Calculated properties

formula	space group	case	functional	remark	result
tetragonal Cu₂PdY₃	No. 123	-	rVV10	-	electronic density of states near the Fermi level (within about 0.2 eV) 0.754 states/eV per atom
trigonal Ba₂O₉SrV₃	No. 164	-	PBEsol+DMFT	doubtful: the run may have ended in a false, metastable or unconverged electronic or spin state	largest local d moment surviving at long times in the paramagnet 0.641 μ_B; maximum instantaneous local moment of a d shell 1.676 μ_B; QP mass enhancement 1.719
hexagonal Al₃RuSc₂	No. 194	Cd(Al), 5.56% Cd	r2SCAN+SOC	doubtful: the average over energy may be far from the value at the Fermi level itself, and can even change the other way	electronic density of states near the Fermi level (within about 0.4 eV) 0.580 states/eV per atom
(110) tetragonal MgNbPt₂ surface	No. 123	10.1 Å film	PET-OMat-S (machine-learned potential)	-	surface formation energy 1.81 J/m2